Relaxed structures from a DFT study of P on As's site at the Ga core of the perfect 60° dislocation in GaAs (F-43m)

They can include metastable forms and reference structures, such as a clean host or a free molecule. Learned potentials proposed many of the starting structures, and made any amorphous part.

The defect in the dipole's cell (As287Ga288P), relaxed in r2SCAN:
576
Lattice="18.9511 -19.7375 -0.8986 22.6495 19.7375 0.508 0 0 16.0337" pbc="T T T"
As 24.833 -0.433 -0.234
As 23.014 -3.708 0.013
Ga 18.336 -2.879 -0.001
Ga 25.317 -2.869 0.015
Ga 23.182 -6.17 0.141
As 16.101 -3.754 0.086
As 20.647 -16.86 0.21
Ga 23.028 -16.025 0.207
As 23.192 -13.557 0.236
As 25.609 -10.271 0.231
Ga 20.929 -9.451 0.223
As 20.876 -6.991 0.163
As 27.96 -6.913 0.206
Ga 16.269 -6.194 0.224
As 30.328 -3.411 0.173
Ga 16.123 -16.035 0.268
As 16.277 -13.581 0.327
Ga 25.556 -12.764 0.252
Ga 18.581 -12.74 0.266
As 18.625 -10.285 0.267
Ga 27.955 -9.435 0.27
Ga 30.297 -5.975 0.266
Ga 14.07 -9.48 0.387
As 14.013 -7.058 0.391
Ga 11.645 -3.019 0.417
As 11.139 -0.644 0.385
As 11.786 -10.289 0.512
Ga 32.87 -2.733 0.494
Ga 9.475 -6.37 0.622
As 7.162 -7.051 0.726
As 9.472 -3.988 0.746
As 40.427 -0.436 0.664
As 33.494 -0.313 0.733
Ga 35.908 0.447 0.692
As 36.46 2.868 0.838
Ga 5.17 -2.857 0.877
Ga 1.199 0.442 1.048
Ga 32.138 3.969 1.008
Ga 34.445 7.043 0.962
As 5.71 -0.441 1.074
Ga 8.136 0.33 1.068
As 8.824 2.744 1.139
As 29.902 3.112 1.146
As 32.132 6.358 1.061
Ga 27.564 7.073 1.241
Ga 29.815 10.279 1.165
Ga 11.358 3.452 1.266
As 11.316 6.004 1.25
Ga 13.652 6.926 1.327
As 13.657 9.449 1.275
As 27.524 9.493 1.258
Ga 16.002 10.274 1.349
Ga 25.332 13.588 1.341
Ga 25.45 3.734 1.41
As 18.406 6.153 1.408
As 25.317 6.181 1.352
Ga 20.712 6.982 1.404
As 20.67 9.444 1.377
Ga 22.975 10.28 1.352
As 23.028 12.737 1.381
As 16.063 12.763 1.354
Ga 18.424 13.558 1.397
As 25.503 16.04 1.421
As 14.447 -0.543 1.546
As 16.254 2.836 1.463
As 23.213 2.86 1.504
Ga 18.556 3.687 1.492
As 18.62 16.022 1.458
Ga 20.996 16.864 1.467
As 21.372 -0.439 1.749
Ga 16.676 0.387 1.669
Ga 23.63 0.423 1.731
As 28.274 -0.358 1.762
As 19.521 -3.716 2.025
Ga 21.795 -2.881 1.987
As 26.606 -3.654 2.062
Ga 14.933 -2.929 2.073
Ga 28.952 -2.767 2.118
Ga 30.269 0.903 2.06
Ga 19.539 -16.022 2.223
Ga 22.041 -12.733 2.241
As 22.095 -10.267 2.229
Ga 24.425 -9.452 2.225
As 17.422 -7.013 2.228
As 24.39 -6.975 2.162
Ga 19.7 -6.17 2.159
Ga 26.716 -6.133 2.186
As 17.201 -16.883 2.259
As 19.711 -13.564 2.263
Ga 15.183 -12.729 2.346
As 29.119 -10.314 2.293
Ga 17.485 -9.459 2.276
As 31.474 -6.877 2.303
As 15.201 -10.294 2.376
Ga 12.872 -6.264 2.413
As 12.751 -3.852 2.4
Ga 10.641 -9.521 2.54
Ga 33.853 -6.118 2.453
As 34.012 -3.633 2.503
As 10.615 -7.123 2.599
Ga 36.45 -2.86 2.569
As 36.967 -0.43 2.685
Ga 39.352 0.422 2.677
Ga 6.075 -6.208 2.755
Ga 8.462 -3.095 2.792
Ga 32.57 0.732 2.786
As 6.159 -3.777 2.856
Ga 35.464 3.79 2.863
As 35.541 6.212 2.944
As 2.271 -0.415 3.047
As 33.172 3.087 2.981
As 9.05 -0.728 3.095
Ga 4.65 0.436 3.076
As 5.207 2.864 3.107
Ga 7.655 3.621 3.138
Ga 30.998 7.116 3.089
As 30.966 9.517 3.147
Ga 28.762 3.905 3.169
As 7.761 6.114 3.162
As 28.719 6.312 3.229
Ga 10.14 6.892 3.233
As 12.669 2.706 3.309
As 24.115 9.453 3.348
Ga 12.487 10.326 3.257
Ga 26.395 10.304 3.279
As 26.426 12.74 3.329
Ga 13.148 0.235 3.429
As 26.599 2.913 3.425
Ga 14.989 3.638 3.424
As 14.879 6.125 3.355
As 21.884 6.16 3.413
Ga 17.207 6.968 3.399
Ga 24.164 7.003 3.361
As 17.18 9.446 3.362
Ga 19.509 10.264 3.381
As 19.572 12.73 3.399
Ga 21.901 13.564 3.395
Ga 24.433 16.889 3.441
As 19.768 2.858 3.522
Ga 22.042 3.704 3.494
As 22.097 16.022 3.461
As 17.903 -0.445 3.72
Ga 20.164 0.412 3.713
Ga 27.045 0.498 3.721
As 24.826 -0.434 3.782
As 23.017 -3.708 4.021
Ga 18.337 -2.879 4.007
Ga 25.323 -2.87 4.023
Ga 23.182 -6.171 4.15
As 16.102 -3.753 4.095
As 20.647 -16.86 4.219
Ga 23.027 -16.025 4.215
As 23.191 -13.558 4.245
As 25.608 -10.273 4.239
Ga 20.929 -9.452 4.231
As 20.876 -6.991 4.172
As 27.959 -6.918 4.214
Ga 16.269 -6.194 4.232
As 30.336 -3.431 4.196
Ga 16.125 -16.035 4.277
As 16.278 -13.581 4.336
Ga 25.555 -12.765 4.26
Ga 18.582 -12.74 4.275
As 18.625 -10.285 4.276
Ga 27.954 -9.437 4.279
Ga 30.3 -5.988 4.28
Ga 14.071 -9.479 4.395
As 14.014 -7.057 4.399
Ga 11.646 -3.018 4.425
As 11.14 -0.643 4.394
As 11.787 -10.288 4.521
Ga 32.876 -2.736 4.502
Ga 9.476 -6.37 4.631
As 7.163 -7.05 4.735
As 40.426 -0.436 4.672
As 33.502 -0.315 4.746
Ga 35.914 0.447 4.702
As 9.472 -3.987 4.754
As 36.462 2.869 4.847
Ga 5.17 -2.857 4.886
Ga 32.14 3.971 5.018
Ga 34.446 7.044 4.97
As 5.71 -0.441 5.082
Ga 8.136 0.33 5.076
Ga 1.199 0.442 5.056
As 8.824 2.744 5.147
As 32.133 6.359 5.07
As 29.904 3.111 5.155
Ga 29.815 10.28 5.174
Ga 11.359 3.452 5.274
As 11.316 6.004 5.259
Ga 13.651 6.927 5.335
Ga 27.564 7.075 5.251
As 13.656 9.45 5.283
As 27.524 9.495 5.267
Ga 25.332 13.587 5.35
Ga 25.447 3.741 5.424
As 18.406 6.153 5.417
As 25.316 6.186 5.364
Ga 20.713 6.982 5.413
As 20.67 9.444 5.386
Ga 16.002 10.274 5.357
Ga 22.975 10.279 5.361
As 23.028 12.736 5.39
As 16.063 12.763 5.362
Ga 18.424 13.558 5.406
As 25.503 16.04 5.429
As 16.254 2.836 5.472
As 23.212 2.86 5.515
Ga 18.557 3.687 5.501
As 18.62 16.022 5.466
Ga 20.996 16.864 5.475
As 14.449 -0.542 5.554
Ga 16.679 0.387 5.678
Ga 23.623 0.421 5.743
As 21.367 -0.44 5.76
As 28.274 -0.355 5.788
As 19.521 -3.716 6.034
Ga 21.796 -2.881 5.995
As 26.605 -3.655 6.072
Ga 14.934 -2.928 6.081
Ga 28.949 -2.768 6.129
Ga 30.271 0.905 6.078
Ga 19.539 -16.022 6.231
Ga 22.042 -12.733 6.25
As 22.094 -10.268 6.238
Ga 24.424 -9.452 6.233
As 17.422 -7.013 6.236
As 24.39 -6.976 6.17
Ga 19.7 -6.171 6.168
Ga 26.717 -6.135 6.194
As 17.202 -16.883 6.268
As 19.712 -13.564 6.272
As 29.119 -10.316 6.302
Ga 17.486 -9.459 6.285
As 31.475 -6.883 6.316
Ga 15.184 -12.728 6.355
As 15.201 -10.294 6.384
Ga 12.872 -6.264 6.421
As 12.751 -3.851 6.408
Ga 10.641 -9.52 6.548
Ga 33.854 -6.12 6.462
As 34.015 -3.635 6.513
As 10.615 -7.122 6.607
Ga 36.452 -2.861 6.578
As 36.971 -0.431 6.694
Ga 39.354 0.422 6.686
Ga 6.075 -6.208 6.764
Ga 8.461 -3.095 6.801
Ga 32.573 0.733 6.795
As 6.159 -3.777 6.864
Ga 35.465 3.791 6.872
As 33.174 3.088 6.99
As 35.542 6.213 6.953
As 9.049 -0.728 7.103
As 2.271 -0.415 7.055
Ga 4.65 0.436 7.085
As 5.206 2.864 7.116
Ga 7.655 3.62 7.146
Ga 30.998 7.116 7.098
Ga 28.763 3.904 7.177
As 7.761 6.113 7.17
As 28.719 6.311 7.238
Ga 10.14 6.892 7.242
As 30.966 9.517 7.156
As 12.669 2.706 7.317
Ga 12.487 10.323 7.267
Ga 26.395 10.305 7.288
As 26.426 12.74 7.337
Ga 13.148 0.235 7.436
As 26.6 2.912 7.436
Ga 14.989 3.638 7.432
As 14.879 6.126 7.364
As 21.884 6.16 7.423
Ga 17.207 6.968 7.407
Ga 24.164 7.003 7.373
As 17.179 9.446 7.371
As 24.114 9.453 7.358
Ga 19.509 10.264 7.39
As 19.571 12.73 7.407
Ga 21.901 13.564 7.404
Ga 24.432 16.889 7.449
As 19.768 2.858 7.531
Ga 22.042 3.704 7.504
As 22.097 16.022 7.469
As 17.904 -0.445 7.731
Ga 20.165 0.411 7.725
Ga 27.045 0.498 7.747
As 24.826 -0.434 7.792
As 23.017 -3.708 8.03
Ga 18.337 -2.879 8.016
Ga 25.323 -2.871 8.033
As 16.102 -3.753 8.103
As 20.647 -16.86 8.228
Ga 23.027 -16.025 8.224
As 25.608 -10.273 8.248
Ga 20.929 -9.452 8.24
As 20.875 -6.991 8.18
As 27.959 -6.918 8.223
Ga 16.269 -6.194 8.241
Ga 23.182 -6.171 8.158
As 30.336 -3.431 8.205
Ga 16.126 -16.035 8.286
As 16.278 -13.581 8.345
As 23.191 -13.558 8.253
Ga 25.555 -12.765 8.269
Ga 18.582 -12.74 8.283
As 18.625 -10.285 8.284
Ga 27.954 -9.437 8.287
Ga 30.3 -5.987 8.289
Ga 14.071 -9.48 8.404
As 14.013 -7.058 8.408
Ga 11.646 -3.019 8.434
As 11.139 -0.644 8.401
As 11.787 -10.288 8.529
Ga 32.876 -2.738 8.511
Ga 9.475 -6.37 8.639
As 7.163 -7.05 8.743
As 40.426 -0.436 8.682
Ga 35.916 0.446 8.711
As 9.472 -3.987 8.762
As 33.505 -0.317 8.753
Ga 5.17 -2.857 8.894
As 36.463 2.869 8.856
Ga 32.139 3.971 9.026
Ga 34.446 7.044 8.979
As 5.709 -0.441 9.091
Ga 8.136 0.33 9.085
Ga 1.199 0.442 9.066
As 32.133 6.359 9.078
As 8.824 2.744 9.156
As 29.903 3.11 9.164
Ga 29.815 10.28 9.183
Ga 11.358 3.452 9.283
As 11.316 6.004 9.268
Ga 13.651 6.927 9.345
Ga 27.563 7.074 9.26
As 13.656 9.45 9.294
As 27.523 9.494 9.276
Ga 25.451 3.734 9.439
As 18.406 6.153 9.425
As 25.317 6.181 9.375
Ga 20.712 6.983 9.422
As 20.67 9.444 9.394
Ga 16.002 10.274 9.366
Ga 22.974 10.28 9.369
As 23.028 12.737 9.398
As 16.062 12.763 9.372
Ga 18.424 13.558 9.415
Ga 25.332 13.588 9.358
As 25.503 16.04 9.438
As 16.253 2.836 9.48
As 23.213 2.86 9.525
Ga 18.556 3.687 9.51
As 18.62 16.022 9.476
Ga 20.996 16.864 9.484
As 14.447 -0.543 9.562
Ga 16.676 0.387 9.686
As 21.373 -0.439 9.773
As 28.274 -0.355 9.817
Ga 23.632 0.423 9.757
As 19.52 -3.716 10.042
Ga 21.795 -2.881 10.003
As 26.606 -3.653 10.081
Ga 14.933 -2.929 10.089
Ga 28.952 -2.765 10.139
Ga 30.273 0.905 10.088
Ga 19.539 -16.022 10.24
As 22.095 -10.267 10.246
Ga 24.425 -9.451 10.242
As 17.422 -7.013 10.245
As 24.39 -6.975 10.178
Ga 19.7 -6.17 10.177
Ga 26.716 -6.132 10.202
As 17.202 -16.883 10.277
As 19.712 -13.564 10.28
Ga 22.042 -12.733 10.258
As 29.119 -10.314 10.311
Ga 17.485 -9.459 10.294
As 31.473 -6.876 10.329
Ga 15.183 -12.729 10.363
As 15.201 -10.295 10.393
Ga 12.872 -6.265 10.43
As 12.751 -3.852 10.417
Ga 33.853 -6.118 10.472
As 34.012 -3.634 10.524
Ga 10.64 -9.522 10.557
As 10.615 -7.124 10.616
Ga 36.45 -2.861 10.587
As 36.968 -0.43 10.706
Ga 39.352 0.422 10.696
Ga 6.075 -6.208 10.772
Ga 8.461 -3.095 10.809
Ga 32.576 0.731 10.8
As 6.159 -3.777 10.873
Ga 35.464 3.79 10.88
As 33.173 3.086 10.997
As 35.541 6.211 10.961
As 9.049 -0.728 11.111
As 2.271 -0.415 11.064
Ga 4.65 0.436 11.094
As 5.207 2.864 11.124
Ga 30.997 7.114 11.107
Ga 7.655 3.621 11.155
Ga 28.757 3.901 11.187
As 7.761 6.114 11.179
As 28.719 6.308 11.246
As 30.966 9.515 11.164
As 12.669 2.706 11.326
Ga 10.14 6.892 11.251
Ga 12.486 10.327 11.277
Ga 26.395 10.305 11.296
As 26.426 12.741 11.346
Ga 13.147 0.235 11.445
Ga 14.989 3.638 11.441
As 14.879 6.125 11.372
As 21.884 6.16 11.431
Ga 17.207 6.968 11.416
Ga 24.163 7.005 11.38
As 17.179 9.446 11.379
As 24.114 9.455 11.366
Ga 19.509 10.265 11.398
As 19.571 12.73 11.416
Ga 21.901 13.564 11.412
As 19.767 2.859 11.539
As 26.604 2.892 11.451
Ga 22.041 3.704 11.513
As 22.097 16.022 11.478
Ga 24.433 16.889 11.458
As 17.9 -0.445 11.738
Ga 20.16 0.412 11.731
As 24.838 -0.43 11.809
Ga 27.076 0.472 11.808
As 23.014 -3.708 12.037
Ga 18.336 -2.88 12.024
Ga 25.317 -2.867 12.04
As 16.101 -3.754 12.111
As 20.647 -16.86 12.236
Ga 23.028 -16.025 12.233
Ga 20.929 -9.451 12.248
As 20.876 -6.991 12.189
As 27.959 -6.914 12.231
Ga 16.268 -6.195 12.249
Ga 23.182 -6.17 12.167
As 30.325 -3.41 12.223
Ga 16.124 -16.036 12.295
As 23.192 -13.557 12.262
Ga 25.556 -12.764 12.278
Ga 18.581 -12.74 12.292
As 18.625 -10.285 12.293
As 25.609 -10.271 12.256
Ga 27.954 -9.435 12.296
Ga 30.295 -5.975 12.303
As 16.277 -13.581 12.353
Ga 14.069 -9.482 12.412
As 14.012 -7.059 12.416
Ga 11.645 -3.019 12.442
As 11.139 -0.644 12.41
As 11.785 -10.292 12.538
Ga 32.871 -2.732 12.519
Ga 9.475 -6.37 12.647
As 40.427 -0.436 12.69
Ga 35.91 0.446 12.721
As 7.162 -7.051 12.752
As 9.471 -3.988 12.771
As 33.497 -0.314 12.765
Ga 5.17 -2.857 12.902
As 36.46 2.868 12.864
Ga 32.132 3.958 13.034
Ga 34.442 7.039 12.987
As 5.71 -0.441 13.099
Ga 8.136 0.33 13.093
Ga 1.199 0.442 13.074
As 32.129 6.349 13.087
As 8.824 2.744 13.164
As 29.897 3.091 13.169
Ga 29.815 10.28 13.191
Ga 11.359 3.451 13.291
As 11.316 6.004 13.276
Ga 27.562 7.074 13.267
As 13.657 9.45 13.301
As 27.523 9.494 13.284
Ga 25.449 3.74 13.438
As 18.406 6.153 13.434
As 25.315 6.185 13.38
Ga 13.652 6.926 13.352
Ga 20.712 6.983 13.43
As 20.67 9.444 13.402
Ga 16.002 10.274 13.375
Ga 22.974 10.28 13.378
As 23.028 12.737 13.407
As 16.063 12.763 13.38
Ga 18.424 13.558 13.423
Ga 25.332 13.588 13.367
As 25.503 16.04 13.446
As 16.253 2.836 13.489
As 23.213 2.859 13.531
Ga 18.555 3.687 13.518
As 18.62 16.022 13.484
Ga 20.996 16.864 13.492
As 14.447 -0.543 13.571
Ga 16.676 0.387 13.694
As 21.363 -0.441 13.777
P 28.274 -0.334 13.82
Ga 23.618 0.419 13.76
Ga 21.794 -2.882 14.012
As 19.519 -3.717 14.05
As 26.604 -3.638 14.086
Ga 14.933 -2.929 14.098
Ga 28.922 -2.69 14.134
Ga 30.22 0.872 14.088
Ga 19.539 -16.022 14.248
As 24.396 -6.968 14.187
Ga 19.699 -6.171 14.185
Ga 26.724 -6.123 14.21
As 17.202 -16.883 14.285
As 19.712 -13.563 14.288
Ga 22.043 -12.731 14.267
As 22.097 -10.264 14.255
As 29.119 -10.314 14.319
Ga 17.484 -9.46 14.302
Ga 24.428 -9.446 14.25
As 17.421 -7.014 14.253
As 31.475 -6.878 14.332
Ga 15.18 -12.731 14.372
As 15.2 -10.297 14.401
Ga 12.871 -6.265 14.438
As 12.751 -3.852 14.425
Ga 33.853 -6.116 14.479
As 34.011 -3.632 14.53
Ga 10.64 -9.522 14.565
As 10.614 -7.124 14.624
Ga 36.449 -2.861 14.595
As 36.969 -0.431 14.712
Ga 39.352 0.422 14.703
Ga 6.075 -6.208 14.78
Ga 8.461 -3.096 14.818
Ga 32.537 0.721 14.807
As 6.159 -3.777 14.881
Ga 35.455 3.783 14.888
As 33.162 3.073 15.007
As 35.537 6.207 14.97
As 9.049 -0.728 15.12
As 2.271 -0.415 15.072
Ga 4.65 0.437 15.102
As 5.207 2.864 15.133
Ga 30.997 7.113 15.114
Ga 7.655 3.621 15.163
Ga 28.761 3.901 15.19
As 7.762 6.114 15.187
As 30.966 9.515 15.172
As 12.669 2.706 15.334
As 28.719 6.308 15.252
Ga 10.14 6.892 15.259
Ga 12.487 10.325 15.284
Ga 26.395 10.305 15.305
As 26.602 2.9 15.443
Ga 14.989 3.638 15.449
As 14.879 6.125 15.38
As 21.884 6.16 15.439
Ga 17.207 6.968 15.424
Ga 24.163 7.005 15.388
As 17.18 9.446 15.388
As 24.114 9.455 15.374
Ga 19.509 10.265 15.407
As 19.572 12.73 15.424
As 26.426 12.741 15.354
Ga 21.901 13.564 15.421
Ga 13.148 0.235 15.453
As 19.767 2.858 15.547
Ga 22.041 3.704 15.518
As 22.097 16.022 15.486
Ga 24.433 16.889 15.466
As 17.9 -0.445 15.747
Ga 20.16 0.412 15.74
Ga 27.063 0.478 15.711
